Simulation summary

Task: estimate the HISS result for an N dangling bond (back-bonded to two Ga and one Al) near the Al2O3/Al0.25Ga0.75N(0001) interface (1.1 Å into the Al0.25Ga0.75N from interface 2, the N face, (000-1), of Al0.25Ga0.75N against Al2O3, total charge 0, reaction: N• + H2 → N-H + H) (remark: one path at one site in one model; a doubtful saddle; no saddle lies above both ends; not checked against measurements).
Answer: energy at the top of the minimum-energy path relative to the unreacted neutral dangling bond and isolated H2 0.78 eV